Relaxed structures from a DFT study of these cases:
- an O vacancy with added H and F near the interface of amorphous SiO2 on amorphous InGaZnO4
- an O vacancy near the interface of amorphous SiO2 on amorphous InGaZnO4

They can include metastable forms and reference structures, such as a clean host or a free molecule. Learned potentials proposed many of the starting structures, and made any amorphous part.

A periodic cell (FGa20HIn20O149Si35Zn20), relaxed in r2SCAN:
246
Lattice="11 0 0 0 11 0 0 0 26.3236" pbc="T T T"
O 7.612 9.889 0.154
Si 9.305 10.034 0.152
O 6.779 1.895 0.354
Zn 0.57 5.709 0.527
O 1.638 7.443 0.517
O 9.682 0.489 0.623
O 4.707 3.72 0.563
Ga 6.349 0.166 0.741
Zn 8.86 2.148 0.658
O 2.191 2.49 0.71
O 2.177 10.434 0.796
In 5.519 5.754 0.887
O 9.671 5.963 0.917
O 10.03 8.948 1.153
H 7.135 6.499 1.435
F 5.801 8.351 1.43
Ga 0.952 8.672 1.92
Zn 3.069 3.855 1.96
In 8.852 7.41 2.036
In 1.942 0.983 2.195
O 9.062 3.267 2.215
O 1.119 4.725 2.203
O 6.155 10.925 2.517
O 4.371 5.412 2.643
Zn 4.755 9.36 2.74
Ga 10.727 3.615 2.87
O 2.64 8.388 2.879
O 10.894 7.427 3.1
O 0.761 10.231 3.126
O 6.044 2.869 3.174
O 0.483 2.01 3.305
O 3.587 10.86 3.308
O 3.183 2.491 3.42
Zn 7.893 2.478 3.506
Zn 3.703 6.977 3.728
O 8.182 8.508 3.67
Ga 5.602 4.532 3.791
Zn 0.833 5.894 3.933
Zn 7.462 10.279 3.854
In 5.083 1.203 3.996
O 7.06 5.633 4.009
Ga 2.288 9.813 4.138
O 8.605 0.816 4.251
O 5.148 8.198 4.325
O 10.397 4.524 4.516
In 10.687 0.616 4.655
O 2.458 6.129 4.936
Zn 6.848 7.394 4.943
In 9.977 8.194 4.851
Ga 2.607 2.206 5.167
O 6.213 10.866 5.281
O 1.796 0.558 5.371
O 4.791 4.566 5.446
In 8.434 4.923 5.437
O 7.328 3.124 5.593
O 2.668 9.017 5.72
O 10.607 9.858 5.795
O 4.306 1.88 5.909
O 8.636 6.96 5.906
Zn 5.064 9.315 5.992
O 0.233 6.997 6.109
O 10.15 1.856 6.318
O 1.908 3.553 6.264
Zn 10.913 3.646 6.342
Ga 3.194 4.98 6.289
In 7.955 1.211 6.366
Ga 1.937 7.526 6.521
Ga 5.668 3.488 6.729
O 6.249 7.927 6.974
In 2.015 10.486 7.243
O 9.497 4.762 7.313
O 3.052 6.384 7.453
Ga 10.036 6.626 7.518
O 8.193 10.493 7.509
O 6.166 1.811 7.621
O 6.632 4.897 7.648
O 4.272 10.136 7.583
Ga 4.535 0.956 7.669
Zn 10.065 9.831 7.677
O 4.04 3.897 7.903
Ga 7.548 8.814 7.92
O 2.771 1.265 8.185
O 1.595 8.617 8.179
Zn 10.392 1.662 8.347
O 9.253 8.121 8.316
Ga 2.425 3.034 8.445
Zn 5.682 6.589 8.376
O 0.355 0.001 8.475
O 8.52 2.21 8.463
Ga 7.983 4.011 8.613
O 0.588 3.253 8.743
O 0.388 6.153 8.785
Ga 6.849 1.448 9.413
In 2.299 6.964 9.406
O 4.367 7.621 9.498
O 6.857 9.066 9.625
O 5.051 0.703 9.694
Ga 10.79 4.67 9.658
In 4.775 9.602 9.75
Zn 4.86 4.098 9.845
O 6.644 3.284 9.927
O 8.954 4.906 9.93
Zn 0.943 9.65 9.981
O 3.147 3.033 10.244
O 6.272 6.072 10.427
O 3.479 5.554 10.581
O 2.853 10.115 10.739
O 10.32 10.324 10.847
O 7.685 0.682 10.867
In 8.376 9.61 10.921
In 3.153 1.122 10.964
O 1.385 8.007 11.09
Ga 7.926 5.838 11.218
O 0.535 4.973 11.326
Ga 4.774 6.726 11.32
O 9.768 2.523 11.41
Zn 2.363 4.261 11.524
O 8.956 7.297 11.666
Ga 10.57 0.897 11.807
In 7.736 2.654 11.814
O 1.271 1.598 11.946
O 4.756 8.495 12.04
O 5.701 2.505 12.344
In 0.135 6.912 12.346
Zn 10.566 3.842 12.608
O 7.608 4.64 12.587
In 2.685 8.938 12.722
O 7.574 9.465 12.842
O 3.595 1.103 13.049
O 4.558 5.716 13.077
O 9.917 0.064 13.395
O 2.177 6.866 13.383
Si 5.099 1.529 13.529
O 2.444 4.163 13.454
Ga 5.742 9.195 13.524
O 5.922 0.127 13.641
O 10.231 5.507 13.644
Zn 8.503 7.885 13.561
Zn 7.902 0.203 13.71
O 10.4 8.399 13.695
O 1.359 10.177 13.758
In 5.945 4.211 13.886
Si 3.1 5.621 13.888
In 1.885 2.019 13.972
O 8.201 2.1 13.998
O 10.843 2.691 14.136
Si 10.823 9.899 14.139
O 6.604 7.741 14.388
O 4.049 9.224 14.5
O 5.092 2.522 14.778
Si 9.447 2.556 14.961
Si 9.735 5.46 15.181
O 8.623 6.653 15.388
O 9.062 4.034 15.518
O 6.337 5.283 15.533
O 3.386 5.651 15.481
Si 6.967 6.721 15.609
O 10.351 10.048 15.703
O 2.095 2.023 15.951
O 10.995 5.699 16.146
Si 4.019 9.7 16.068
O 9.698 1.568 16.211
O 5.347 10.604 16.25
O 7.874 10.776 16.442
O 2.709 10.524 16.515
Si 9.479 0.028 16.645
O 4.363 3.737 17.04
Si 3.549 5.108 17.002
O 6.616 7.394 17.032
Si 2.438 1.019 17.133
O 4.19 8.462 17.081
Si 6.484 0.188 17.212
O 6.287 1.785 17.381
O 2.051 4.923 17.619
Si 0.549 5.521 17.64
Si 4.937 2.531 17.918
Si 5.22 7.491 17.856
O 3.758 1.424 18.006
O 4.405 6.107 17.958
O 1.221 0.987 18.203
O 9.886 10.807 18.185
O 0.59 7.015 18.271
O 10.543 4.596 18.523
O 6.438 10.517 18.684
Si 10.88 0.761 19.05
O 10.024 2.116 19.32
O 5.702 8.059 19.304
O 5.341 3.119 19.383
O 2.622 8.11 19.617
Si 1.163 7.407 19.715
Si 10.297 3.628 19.798
Si 5.876 9.582 19.866
O 3.103 4.065 20.375
O 4.374 9.963 20.365
O 0.261 0.077 20.457
O 0.168 8.442 20.457
Si 4.681 3.884 20.625
O 1.314 6.064 20.594
O 0.633 3.544 20.691
O 9.094 4.198 20.764
O 5.265 5.385 20.852
Si 3.342 8.836 20.883
Si 1.765 4.599 21.076
O 6.809 9.723 21.17
Si 0.605 9.758 21.309
O 2.177 9.61 21.696
O 4.051 7.667 21.777
O 4.907 3.03 21.98
Si 5.015 6.404 22.083
Si 8.787 4.019 22.347
O 6.481 6.935 22.475
O 6.103 0.841 22.641
O 7.471 3.129 22.577
O 1.934 4.686 22.673
O 10.819 9.813 22.698
Si 6.773 10.372 22.672
Si 6.053 2.415 22.929
O 10.117 3.413 23.027
O 8.883 8.048 22.957
O 8.331 10.619 23.083
O 8.527 5.438 23.207
O 4.378 5.537 23.322
Si 7.804 6.93 23.356
Si 9.441 9.509 23.435
O 6.041 9.41 23.718
Si 2.923 5.047 23.88
O 5.65 2.691 24.475
Si 10.6 3.4 24.581
O 2.352 6.351 24.676
O 0.761 2.303 24.789
O 2.968 3.705 24.799
O 7.485 7.031 24.964
O 9.758 9.531 25.007
O 2.986 0.914 25.069
O 10.975 4.889 25.134
O 2.936 9.059 25.086
Si 2.263 2.354 25.413
O 9.203 3.127 25.383
In 8.734 5.234 25.606
In 6.018 8.592 25.558
Si 2.813 7.535 25.683
Si 3.197 10.494 25.865
Si 5.943 3.149 25.998
O 6.848 4.511 26.014
O 4.396 7.155 26.043
O 4.818 10.409 26.262

A periodic cell (FGa20HIn20O149Si35Zn20, charge +2), relaxed in r2SCAN:
246
Lattice="11 0 0 0 11 0 0 0 26.3236" pbc="T T T"
O 7.49 9.736 0.137
Si 9.179 9.908 0.143
O 6.747 1.815 0.328
O 4.618 3.571 0.508
O 1.467 7.475 0.527
O 9.529 0.368 0.613
Zn 8.839 2.086 0.621
Zn 0.412 5.682 0.572
Ga 6.299 0.09 0.682
O 2.127 2.474 0.715
In 5.231 5.615 0.729
O 2.196 10.379 0.803
O 9.476 5.926 0.951
F 6.637 7.211 1.213
O 9.844 8.847 1.215
Ga 0.631 8.602 1.937
Zn 2.95 3.799 2.005
H 2.985 8.736 2.111
In 1.912 0.927 2.154
O 9.053 3.163 2.207
O 1.047 4.697 2.214
In 8.667 7.279 2.169
O 6.238 10.896 2.474
O 4.333 5.309 2.592
O 2.522 8.271 2.827
Ga 10.698 3.538 2.874
O 6.045 2.847 3.147
O 0.722 10.146 3.114
O 10.785 7.352 3.154
O 3.578 10.74 3.231
O 0.456 1.921 3.282
Zn 5.141 9.496 3.3
O 3.148 2.404 3.422
Zn 7.883 2.448 3.523
Ga 5.658 4.535 3.737
Zn 3.666 6.837 3.69
O 8.115 8.507 3.745
O 7.16 5.625 3.849
In 5.019 1.218 3.925
Zn 0.736 5.827 4.021
Zn 7.532 10.319 3.981
Ga 2.243 9.865 4.179
O 5.131 7.909 4.287
O 8.586 0.836 4.397
O 10.376 4.422 4.533
In 10.695 0.602 4.704
O 2.422 6.075 4.903
In 9.928 8.195 4.908
Zn 6.847 7.32 5.021
O 5.859 10.539 5.02
Ga 2.634 2.174 5.213
O 1.849 0.495 5.345
O 4.851 4.599 5.401
In 8.451 4.894 5.427
O 7.34 3.115 5.576
O 2.744 8.931 5.651
O 10.767 9.808 5.785
O 4.375 1.891 5.88
O 8.606 6.913 5.912
O 0.208 6.934 6.079
Zn 4.892 9.119 6.089
O 1.937 3.555 6.234
Ga 3.237 4.973 6.269
O 10.271 1.829 6.391
Zn 10.957 3.651 6.438
In 8.136 1.354 6.529
Ga 1.908 7.492 6.503
Ga 5.677 3.469 6.711
O 6.226 7.889 6.983
O 8.241 10.38 7.165
O 9.502 4.745 7.312
In 2.021 10.448 7.27
O 3.063 6.379 7.419
Ga 10.04 6.597 7.544
O 6.208 1.749 7.614
O 6.655 4.875 7.623
O 4.223 10.117 7.63
Ga 4.541 0.932 7.669
Zn 10.094 9.797 7.659
O 4.067 3.892 7.868
Ga 7.541 8.832 7.885
O 2.755 1.298 8.044
O 1.562 8.574 8.104
O 9.242 8.113 8.278
Ga 2.45 3.042 8.444
Zn 5.702 6.567 8.418
Zn 10.46 1.653 8.49
O 8.57 2.218 8.503
O 0.361 10.959 8.505
Ga 7.982 4.022 8.645
O 0.607 3.278 8.728
O 0.407 6.138 8.773
In 2.307 6.978 9.394
Ga 6.758 1.472 9.475
O 4.364 7.637 9.491
O 6.877 9.208 9.566
O 4.982 0.734 9.687
Ga 10.799 4.679 9.684
In 4.769 9.611 9.817
O 6.632 3.307 9.918
Zn 4.849 4.106 9.867
O 8.963 4.943 9.924
Zn 0.916 9.684 10.062
O 3.139 3.027 10.227
O 6.288 6.119 10.413
O 3.496 5.548 10.558
O 2.831 10.141 10.753
O 7.645 0.708 10.869
O 10.289 10.393 10.863
In 3.132 1.144 11.036
In 8.356 9.649 10.976
O 1.377 8.017 11.065
Ga 7.932 5.862 11.231
O 0.545 4.99 11.336
Ga 4.775 6.734 11.328
O 9.759 2.548 11.405
Zn 2.369 4.27 11.525
O 8.943 7.338 11.662
Ga 10.562 0.935 11.877
In 7.733 2.641 11.87
O 1.262 1.649 11.976
O 4.77 8.53 12.012
O 5.674 2.512 12.325
In 0.135 6.935 12.357
Zn 10.557 3.868 12.618
O 7.59 4.649 12.574
In 2.687 8.951 12.747
O 7.579 9.493 12.891
O 3.578 1.121 13.094
O 4.559 5.742 13.061
O 9.896 0.079 13.431
O 2.179 6.883 13.366
Si 5.095 1.55 13.537
O 2.452 4.183 13.451
Ga 5.741 9.21 13.537
O 5.914 0.147 13.641
O 10.207 5.533 13.635
Zn 8.502 7.896 13.583
O 10.4 8.416 13.695
O 1.347 10.198 13.735
Zn 7.885 0.197 13.878
In 5.944 4.241 13.902
Si 3.105 5.642 13.887
In 1.882 2.067 14.021
O 8.193 2.119 14.02
O 10.829 2.709 14.133
Si 10.821 9.913 14.153
O 6.584 7.734 14.373
O 4.043 9.22 14.488
O 5.102 2.552 14.776
Si 9.444 2.582 14.981
Si 9.731 5.49 15.184
O 8.616 6.683 15.386
O 9.063 4.063 15.527
O 3.402 5.664 15.472
O 6.341 5.296 15.55
Si 6.958 6.741 15.616
O 10.363 10.057 15.719
O 2.041 2.041 16
O 0.003 5.733 16.129
Si 4.008 9.702 16.061
O 9.703 1.583 16.218
O 5.347 10.595 16.224
O 7.869 10.803 16.378
O 2.7 10.537 16.48
Si 9.478 0.041 16.646
O 4.348 3.736 17.038
Si 3.552 5.118 16.999
O 6.605 7.432 17.026
O 4.17 8.47 17.078
Si 6.478 0.191 17.188
Si 2.418 1.008 17.151
O 6.274 1.784 17.361
O 2.051 4.95 17.605
Si 0.551 5.55 17.627
Si 4.925 2.526 17.909
Si 5.209 7.506 17.855
O 3.752 1.413 18.001
O 4.412 6.113 17.952
O 1.22 0.916 18.239
O 9.842 10.81 18.191
O 0.582 7.042 18.264
O 10.547 4.611 18.498
O 6.446 10.508 18.654
Si 10.856 0.742 19.063
O 10.035 2.123 19.294
O 5.681 8.069 19.307
O 5.332 3.104 19.379
O 2.607 8.174 19.6
Si 1.171 7.426 19.703
Si 10.292 3.637 19.762
Si 5.875 9.595 19.851
O 3.061 3.956 20.387
O 4.385 9.99 20.379
O 0.18 0.061 20.488
O 1.385 6.067 20.545
O 0.165 8.417 20.493
Si 4.646 3.849 20.616
O 0.59 3.575 20.708
O 9.077 4.194 20.723
O 5.149 5.379 20.833
Si 3.324 8.88 20.877
Si 1.757 4.597 21.061
O 6.826 9.746 21.147
Si 0.576 9.75 21.33
O 2.158 9.652 21.698
O 4.004 7.689 21.775
O 4.92 3.029 21.984
Si 4.958 6.417 22.047
Si 8.789 3.973 22.294
O 6.457 6.917 22.367
O 7.506 3.037 22.51
O 6.072 0.811 22.695
O 1.925 4.741 22.665
O 10.795 9.777 22.734
Si 6.742 10.343 22.661
Si 6.073 2.396 22.902
O 8.862 7.986 22.924
O 10.115 3.408 23.02
O 8.475 5.375 23.165
O 8.286 10.55 23.152
Si 7.766 6.868 23.258
O 4.366 5.591 23.357
Si 9.412 9.437 23.441
O 5.958 9.355 23.652
Si 2.913 5.044 23.878
O 5.729 2.766 24.449
Si 10.55 3.39 24.58
O 0.724 2.308 24.816
O 2.947 3.68 24.771
O 2.358 6.29 24.789
O 7.388 6.929 24.863
O 9.691 9.381 25.032
O 2.984 0.905 25.099
O 2.828 9.044 25.053
O 10.88 4.89 25.166
Si 2.238 2.348 25.412
O 9.136 3.103 25.364
In 6.004 8.49 25.453
In 8.648 5.214 25.557
Si 2.681 7.562 25.723
Si 3.173 10.457 25.843
Si 5.935 3.088 26.006
O 6.804 4.489 26.216
O 4.793 10.27 26.248
O 4.275 7.303 26.253

A periodic cell (FGa20HIn20O149Si35Zn20), relaxed in r2SCAN:
246
Lattice="11 0 0 0 11 0 0 0 26.3236" pbc="T T T"
O 7.446 9.831 0.037
Si 9.115 9.91 0.106
O 6.799 1.837 0.36
O 9.57 0.353 0.537
O 4.628 3.519 0.53
Zn 8.898 2.08 0.601
Zn 0.415 5.681 0.608
O 1.507 7.603 0.614
Ga 6.265 0.131 0.688
O 2.096 2.574 0.721
In 5.157 5.647 0.722
O 2.198 10.548 0.766
O 9.504 5.951 0.962
F 6.572 7.322 1.187
O 9.653 8.825 1.216
Ga 0.384 8.651 1.87
Zn 2.982 3.861 2.034
H 2.716 8.028 1.955
In 1.999 1.005 2.177
O 9.101 3.189 2.167
O 1.076 4.726 2.225
In 8.51 7.11 2.272
O 6.146 10.741 2.458
O 4.378 5.306 2.646
O 3.079 8.272 2.823
Ga 10.741 3.535 2.873
Zn 4.861 9.311 2.872
O 6.088 2.79 3.138
O 10.844 7.341 3.133
O 0.771 10.047 3.063
O 0.464 1.895 3.263
O 3.588 10.823 3.305
O 3.173 2.462 3.43
Zn 7.938 2.408 3.46
Ga 5.719 4.486 3.724
O 7.208 5.647 3.815
O 8.167 8.484 3.804
Zn 3.901 6.804 3.896
Zn 7.487 10.258 3.88
In 5.089 1.171 3.996
Zn 0.823 5.836 4.003
Ga 2.283 9.793 4.103
O 8.626 0.78 4.269
O 5.258 8.111 4.381
O 10.444 4.414 4.534
In 10.694 0.582 4.701
O 2.489 6.065 4.94
In 9.986 8.163 4.896
Zn 6.918 7.347 5.083
Ga 2.623 2.166 5.186
O 1.819 0.497 5.324
O 6.196 10.837 5.26
O 4.891 4.596 5.404
In 8.505 4.857 5.398
O 7.344 3.11 5.572
O 2.71 8.931 5.625
O 10.736 9.804 5.808
O 4.331 1.873 5.896
O 8.671 6.867 5.951
Zn 5.105 9.285 6.024
O 0.26 6.915 6.092
O 1.94 3.519 6.281
Ga 3.265 4.933 6.3
In 7.978 1.201 6.392
O 10.174 1.803 6.356
Zn 10.947 3.592 6.419
Ga 1.965 7.472 6.501
Ga 5.714 3.481 6.716
O 6.283 7.905 7.023
In 2.033 10.433 7.213
O 9.516 4.703 7.331
O 3.112 6.36 7.441
O 8.258 10.43 7.436
Ga 10.06 6.567 7.528
O 6.186 1.784 7.616
O 4.269 10.114 7.576
Ga 4.546 0.939 7.66
O 6.653 4.875 7.665
Zn 10.117 9.772 7.679
O 4.07 3.866 7.874
Ga 7.594 8.793 7.958
O 2.772 1.241 8.129
O 1.619 8.567 8.124
O 9.294 8.077 8.329
Zn 10.399 1.6 8.398
Ga 2.436 3.005 8.423
Zn 5.704 6.563 8.404
O 8.53 2.175 8.482
O 0.394 10.953 8.49
Ga 8.013 3.994 8.619
O 0.594 3.212 8.742
O 0.43 6.102 8.775
Ga 6.844 1.447 9.43
In 2.326 6.944 9.392
O 4.381 7.62 9.511
O 6.886 9.103 9.639
O 5.046 0.702 9.688
Ga 10.813 4.636 9.668
Zn 4.872 4.086 9.832
In 4.792 9.598 9.765
O 6.655 3.28 9.933
O 8.979 4.894 9.943
Zn 0.963 9.656 9.999
O 3.154 3.018 10.22
O 6.306 6.093 10.432
O 3.519 5.534 10.576
O 2.866 10.117 10.756
O 7.68 0.69 10.889
O 10.339 10.345 10.864
In 3.167 1.123 10.988
In 8.396 9.633 10.952
O 1.401 8.002 11.068
Ga 7.953 5.84 11.222
O 0.563 4.966 11.329
Ga 4.798 6.724 11.323
O 9.784 2.526 11.417
Zn 2.389 4.25 11.517
O 8.978 7.303 11.673
Ga 10.594 0.909 11.834
In 7.749 2.658 11.824
O 1.292 1.617 11.968
O 4.781 8.5 12.039
In 0.148 6.916 12.333
O 5.709 2.518 12.354
Zn 10.585 3.847 12.61
O 7.623 4.645 12.594
In 2.703 8.938 12.72
O 7.599 9.472 12.872
O 3.608 1.112 13.071
O 4.579 5.727 13.082
O 9.934 0.071 13.415
O 2.193 6.869 13.374
Si 5.115 1.539 13.541
O 2.471 4.166 13.454
Ga 5.762 9.201 13.525
O 5.939 0.137 13.64
O 10.241 5.513 13.636
Zn 8.522 7.883 13.57
Zn 7.917 0.212 13.748
O 10.42 8.4 13.696
O 1.376 10.174 13.761
In 5.962 4.221 13.892
Si 3.119 5.628 13.885
In 1.907 2.039 13.996
O 8.22 2.113 14.012
O 10.863 2.704 14.143
Si 10.84 9.898 14.145
O 6.612 7.743 14.399
O 4.066 9.231 14.492
O 5.111 2.53 14.791
Si 9.469 2.568 14.969
Si 9.755 5.472 15.175
O 8.639 6.66 15.389
O 9.09 4.046 15.532
O 6.354 5.286 15.545
O 3.402 5.658 15.48
Si 6.983 6.725 15.617
O 10.362 10.044 15.709
O 2.071 2.021 15.984
O 0.025 5.726 16.124
Si 4.034 9.711 16.056
O 9.725 1.575 16.215
O 5.349 10.634 16.235
O 7.878 10.806 16.412
O 2.72 10.522 16.507
Si 9.486 0.034 16.637
Si 3.563 5.126 17.004
O 6.643 7.396 17.046
Si 2.44 1.004 17.148
O 4.36 3.746 17.058
O 4.221 8.476 17.068
Si 6.49 0.212 17.195
O 6.291 1.806 17.393
O 2.064 4.96 17.625
Si 0.562 5.557 17.624
Si 4.934 2.538 17.933
Si 5.24 7.505 17.855
O 3.764 1.421 18.012
O 4.42 6.125 17.957
O 1.242 0.923 18.24
O 9.871 10.806 18.181
O 0.582 7.055 18.252
O 10.552 4.624 18.493
O 6.453 10.521 18.656
Si 10.872 0.747 19.05
O 10.057 2.131 19.274
O 5.697 8.08 19.308
O 5.321 3.117 19.408
O 2.602 8.212 19.572
Si 1.177 7.445 19.686
Si 10.295 3.645 19.753
Si 5.881 9.609 19.85
O 3.054 3.946 20.434
O 4.385 10.016 20.352
O 0.178 0.072 20.482
O 1.412 6.085 20.516
O 0.168 8.428 20.485
O 0.587 3.604 20.707
Si 4.642 3.861 20.653
O 9.064 4.179 20.695
O 5.124 5.399 20.85
Si 3.321 8.913 20.853
Si 1.752 4.622 21.078
O 6.828 9.765 21.142
Si 0.57 9.762 21.327
O 4 7.726 21.743
O 2.156 9.68 21.677
O 4.934 3.054 22.02
Si 4.944 6.456 22.056
Si 8.787 3.985 22.278
O 6.447 6.938 22.362
O 7.521 3.028 22.501
O 6.074 0.822 22.686
O 1.889 4.809 22.675
O 10.792 9.785 22.728
Si 6.741 10.35 22.666
Si 6.09 2.403 22.93
O 8.859 7.999 22.86
O 10.124 3.446 23
O 8.467 5.394 23.095
O 8.289 10.557 23.144
Si 7.773 6.879 23.238
O 4.314 5.677 23.366
Si 9.404 9.43 23.43
O 5.952 9.354 23.631
Si 2.848 5.179 23.902
O 5.766 2.76 24.475
Si 10.561 3.45 24.565
O 2.261 6.468 24.731
O 0.753 2.387 24.78
O 2.918 3.845 24.828
O 7.432 6.949 24.839
O 2.758 9.186 25.026
O 9.672 9.335 25.017
O 3.015 1.048 25.06
O 10.888 4.948 25.148
O 9.157 3.136 25.348
Si 2.246 2.464 25.43
In 5.984 8.499 25.455
In 8.641 5.245 25.593
Si 2.643 7.706 25.704
Si 3.164 10.593 25.814
Si 5.96 3.1 26.042
O 6.795 4.517 26.222
O 4.212 7.392 26.21
O 4.773 10.367 26.196

A periodic cell (FGa20HIn20O149Si35Zn20), relaxed in r2SCAN:
246
Lattice="11 0 0 0 11 0 0 0 26.3236" pbc="T T T"
O 4.638 2.795 0.015
O 4.208 7.853 0.084
O 7.702 9.907 0.116
Si 9.378 9.864 0.076
O 10.081 0.257 0.307
O 7.088 1.817 0.43
O 1.456 7.762 0.53
Zn 9.182 1.804 0.562
Ga 6.406 0.143 0.688
In 4.898 5.644 0.663
Zn 0.446 6.04 0.651
O 2.311 2.828 0.938
F 6.759 7.573 1.022
O 2.977 10.756 1.069
O 9.505 6.041 1.19
O 9.918 8.903 1.278
O 9.036 3.309 1.877
In 8.581 7.512 2.139
Ga 0.717 8.709 2.102
In 1.986 1.184 2.238
O 0.88 4.964 2.334
Zn 2.678 4.133 2.368
O 5.864 10.796 2.382
Zn 4.208 9.607 2.486
O 4.07 5.453 2.777
Ga 10.562 3.741 2.853
O 2.474 8.546 2.948
O 0.679 10.415 3.044
Zn 7.729 2.512 3.087
O 5.889 2.961 3.089
O 0.307 2.107 3.172
O 10.743 7.542 3.276
O 3.427 0.03 3.635
O 3.019 2.634 3.607
Ga 5.444 4.638 3.749
O 7.972 8.615 3.75
Zn 3.547 7.108 3.781
Zn 7.229 10.37 3.763
O 6.934 5.724 3.9
O 8.431 0.947 3.985
In 4.972 1.348 4.049
Zn 0.582 5.991 4.139
O 4.986 8.354 4.244
Ga 2.058 9.974 4.255
In 10.495 0.729 4.548
O 10.147 4.538 4.517
Zn 6.627 7.463 4.919
O 2.295 6.224 4.995
In 9.721 8.261 4.964
O 6.134 0.023 5.256
Ga 2.467 2.227 5.315
O 1.541 0.646 5.464
O 4.683 4.653 5.457
In 8.201 4.961 5.459
O 7.095 3.189 5.59
O 10.418 9.978 5.712
O 2.445 9.078 5.772
O 8.409 6.977 5.933
Zn 4.918 9.418 5.918
O 4.183 1.945 5.988
O 0.051 7.04 6.147
O 9.93 1.906 6.244
In 7.779 1.286 6.278
O 1.748 3.628 6.328
Zn 10.736 3.683 6.348
Ga 3.072 5.043 6.296
Ga 1.769 7.561 6.561
Ga 5.519 3.539 6.745
O 6.089 8.013 6.944
O 9.35 4.804 7.312
In 1.897 10.526 7.312
O 8.046 10.553 7.426
O 2.902 6.427 7.48
O 6.052 1.856 7.642
Ga 9.897 6.642 7.58
Zn 9.918 9.938 7.619
O 4.161 10.182 7.554
Ga 4.43 0.994 7.722
O 6.513 4.954 7.66
O 3.913 3.954 7.914
Ga 7.418 8.876 7.877
O 2.655 1.306 8.215
O 1.463 8.65 8.238
Zn 10.245 1.703 8.321
O 9.139 8.201 8.266
O 8.405 2.266 8.449
Zn 5.593 6.632 8.354
O 0.205 0.053 8.471
Ga 2.301 3.082 8.46
Ga 7.863 4.057 8.627
O 0.461 3.267 8.754
O 0.265 6.181 8.82
Ga 6.761 1.492 9.396
In 2.213 6.974 9.432
O 4.291 7.63 9.482
O 6.779 9.113 9.604
O 4.955 0.718 9.7
Ga 10.695 4.68 9.687
In 4.693 9.611 9.742
Zn 4.763 4.116 9.846
O 6.545 3.32 9.938
O 8.868 4.918 9.939
Zn 0.833 9.636 9.992
O 3.055 3.047 10.245
O 6.241 6.124 10.434
O 3.415 5.566 10.588
O 2.768 10.12 10.714
O 7.614 0.709 10.819
In 8.295 9.663 10.906
O 10.255 10.333 10.881
In 3.063 1.129 10.96
O 1.329 8.007 11.114
Ga 7.87 5.847 11.248
O 0.475 4.974 11.337
Ga 4.731 6.731 11.308
O 9.719 2.52 11.43
Zn 2.298 4.265 11.536
O 8.937 7.284 11.685
Ga 10.524 0.901 11.848
In 7.691 2.635 11.822
O 1.218 1.612 11.974
O 4.727 8.514 11.993
O 5.659 2.491 12.334
In 0.099 6.905 12.375
Zn 10.522 3.838 12.629
O 7.579 4.621 12.594
In 2.658 8.936 12.7
O 7.564 9.495 12.848
O 3.55 1.079 13.034
O 4.537 5.704 13.045
O 9.887 0.064 13.44
O 2.162 6.856 13.382
Si 5.054 1.506 13.508
O 2.421 4.148 13.458
Zn 8.497 7.907 13.549
Ga 5.736 9.181 13.478
O 5.892 0.118 13.638
O 10.255 5.496 13.692
O 10.39 8.405 13.725
O 1.35 10.188 13.727
Zn 7.87 0.189 13.864
In 5.903 4.185 13.871
Si 3.089 5.608 13.868
In 1.861 2.002 14.006
O 8.177 2.108 14.035
Si 10.827 9.906 14.149
O 10.822 2.691 14.151
O 6.6 7.696 14.316
O 4.053 9.185 14.443
O 5.03 2.496 14.757
Si 9.431 2.57 14.987
Si 9.747 5.465 15.226
O 3.424 5.614 15.447
O 8.63 6.658 15.388
O 6.351 5.252 15.5
O 9.062 4.044 15.557
Si 6.971 6.695 15.555
O 10.436 10.074 15.732
O 1.979 1.933 16.002
Si 4.033 9.625 16.016
O 9.706 1.593 16.244
O 10.988 5.7 16.219
O 5.385 10.487 16.232
O 7.913 10.779 16.283
O 2.74 10.465 16.446
Si 9.509 0.041 16.628
Si 3.601 5.024 16.947
O 4.43 3.667 16.976
O 6.603 7.382 16.961
O 4.154 8.36 16.992
Si 6.538 0.118 17.139
Si 2.425 0.912 17.137
O 6.29 1.7 17.349
O 2.112 4.761 17.539
Si 0.64 5.413 17.659
Si 5.206 7.429 17.783
Si 4.945 2.459 17.885
O 4.421 6.035 17.914
O 3.755 1.368 17.969
O 9.813 10.796 18.183
O 1.28 0.705 18.268
O 0.783 6.868 18.357
O 10.684 4.449 18.546
O 6.643 10.411 18.585
Si 10.921 0.555 19.108
O 5.702 8.006 19.213
O 5.324 3.068 19.34
O 10.279 1.99 19.478
O 2.788 8.211 19.521
Si 1.512 7.233 19.735
Si 6.031 9.501 19.76
Si 10.537 3.527 19.865
O 4.579 10.048 20.268
O 2.042 5.878 20.43
O 0.16 10.698 20.451
Si 4.91 3.778 20.712
O 5.105 5.393 20.721
O 0.477 8.057 20.672
O 0.866 3.578 20.765
O 9.342 4.078 20.823
Si 3.509 8.953 20.781
O 3.346 3.567 21.02
O 7.019 9.455 21.024
Si 2.061 4.501 21.272
Si 0.74 9.507 21.367
O 2.335 9.684 21.62
O 4.243 7.806 21.667
O 5.781 3.144 21.903
Si 5.109 6.474 21.92
O 6.672 6.797 22.145
O 6.385 0.597 22.342
Si 9.14 3.807 22.41
Si 6.99 10.106 22.521
O 8.212 2.507 22.607
Si 6.653 2.118 22.772
O 2.026 4.961 22.831
O 0.014 9.465 22.797
O 9.033 7.671 22.992
O 8.54 10.274 22.995
O 10.56 3.624 23.139
O 8.412 5.084 23.128
Si 7.868 6.594 23.17
O 4.506 5.81 23.294
Si 9.589 9.139 23.439
O 6.223 9.176 23.572
Si 3.051 5.477 23.965
O 6.222 2.254 24.312
O 2.487 6.846 24.65
Si 10.997 3.579 24.708
O 7.252 6.729 24.742
O 1.367 2.819 24.919
H 6.833 5.879 25.03
O 9.755 9.09 25.036
O 3.144 1.212 25.148
O 3.27 4.352 25.104
O 2.713 9.517 25.125
O 9.648 2.916 25.407
O 10.904 5.072 25.401
In 6.049 8.562 25.486
Si 2.902 2.784 25.702
Si 6.14 2.831 25.803
Si 2.694 8.013 25.763
Si 3.445 10.805 25.839
O 6.851 4.305 25.89
O 5.089 10.508 25.883
In 8.835 4.634 26.275
